Calculated properties

Calculations on rhombohedral Bi2Te3 [R-3m] with r2SCAN with the gap of HSE06, with independent particles yield an extinction coefficient κ of the film at a wavelength of 193 nm of 0.97 and a film refractive index at 193 nm of 1.12.